DFT results

Task: estimate the DFT-PBEsol result for Ga<sub>6</sub>As<sub>2</sub>Sb<sub>3</sub>P (Cm).
Answer: formation energy -0.18 eV per atom